DFT results

- MoTa3 (I4/mmm, #139): DFT (PBEsol) density of states within about 0.4 eV of the Fermi energy 1.061 states/eV per atom
- NiFe3Zr2 (P6_3/mmc, #194): DFT (r2SCAN) (remark: doubtful) density of states within about 0.4 eV of the Fermi energy 0.847 states/eV per atom, largest local magnetic moment (spin contribution) 2.509 Bohr magnetons
- Al2Zn9Y3 (C2/m, #12), Ge-for-Al substitution, 1-in-4 replacement: HSE12s density of states within about 0.4 eV of the Fermi energy 0.376 states/eV per atom
- ordered W0.75Mo0.25Ge0.5Si1.5 (C2/m, #12), Al-for-Si substitution (next to 3 Mo, 5 Si and 2 W), 1-in-18 replacement: HSEsol density of states within about 0.4 eV of the Fermi energy 0.135 states/eV per atom
- InPdSr (Pnma, #62): DFT (r2SCAN) density of states within about 0.4 eV of the Fermi energy 0.496 states/eV per atom
- Hf4SiC2 (P2_1/m, #11): DFT (PBEsol) density of states within about 0.4 eV of the Fermi energy 0.404 states/eV per atom
- NbTiY2Ge2 (P-4m2, #115), neutral Nb-on-Y antisite, supercell of 24 atoms: DFT (r2SCAN) density of states within about 0.4 eV of the Fermi energy 0.714 states/eV per atom
- LiZrCu2Au2 (Imm2): rSCAN density of states within about 0.4 eV of the Fermi energy 0.544 states/eV per atom
- ordered TiPtS0.5Se3.5 (P3m1, #156), neutral S-on-Se antisite (site 4 of 7), supercell of 36 atoms: optB88-vdW density of states within about 0.4 eV of the Fermi energy 0.344 states/eV per atom
- SnGaBiTe (R3m, #160): r2SCAN+D3(BJ) density of states within about 0.4 eV of the Fermi energy 0.084 states/eV per atom
- Heusler SnPd2Ti, Pt-for-Pd substitution, 1-in-16 replacement: DFT (PBEsol) density of states within about 0.4 eV of the Fermi energy 0.671 states/eV per atom
- Zn20Fe2Ti (Fd-3m, #227): hybrid DFT (HSE06) density of states within about 0.4 eV of the Fermi energy 0.261 states/eV per atom
- WNb2Si6 (C222, #21), Al-for-Si substitution (next to 2 Nb, 9 Si and 3 W), doped with 16.7% aluminum: HSE12s density of states within about 0.4 eV of the Fermi energy 0.261 states/eV per atom
- VWTa2S8 (P-6m2, #187), P-for-S substitution (site 4 of 4), 1-in-24 replacement: r2SCAN+D3(BJ) density of states within about 0.4 eV of the Fermi energy 0.379 states/eV per atom, largest local magnetic moment (spin contribution) 1.017 Bohr magnetons
- InIr2Sc (Fm-3m, #225), Mg-for-In substitution, 1-in-8 replacement: DFT (PBEsol) density of states within about 0.4 eV of the Fermi energy 0.178 states/eV per atom
- V2TaSi6 (C222, #21): hybrid DFT (HSE06) density of states within about 0.4 eV of the Fermi energy 0.286 states/eV per atom
- Pt9TaY2 (P4/mmm, #123), neutral Pt vacancy (site 2 of 4), supercell of 24 atoms: DFT (r2SCAN) density of states within about 0.4 eV of the Fermi energy 0.362 states/eV per atom
- In3SbSe2 (I4/mmm, #139): DFT (r2SCAN) (remark: doubtful) density of states within about 0.4 eV of the Fermi energy 0.274 states/eV per atom
- Al2Cu4TiSc (P4/mmm, #123): DFT (r2SCAN) density of states within about 0.4 eV of the Fermi energy 0.298 states/eV per atom
- Pt2ZrSe4Te2 (P3m1, #156), neutral Zr vacancy, supercell of 36 atoms: r2SCAN+D3(BJ) density of states within about 0.4 eV of the Fermi energy 0.203 states/eV per atom
- Mg5Rh6Cu (C2/m): DFT (PBEsol) density of states within about 0.4 eV of the Fermi energy 0.923 states/eV per atom
- Mo4TaTi (Cmmm, #65): DFT (r2SCAN) density of states within about 0.4 eV of the Fermi energy 0.617 states/eV per atom
- BaPt2Zn2 (I4/mmm), Sr substituting for Ba, 1 in 5: DFT (PBEsol) density of states within about 0.4 eV of the Fermi energy 0.374 states/eV per atom
- Fe3Ge (Pm-3m), Zn substituting for Ge, 25% Zn: DFT (r2SCAN) density of states within about 0.4 eV of the Fermi energy 0.457 states/eV per atom, degree of spin polarisation around E_F -18.43 %, total magnetic moment per cell 30.13 Bohr magnetons, largest local magnetic moment (spin contribution) 2.660 Bohr magnetons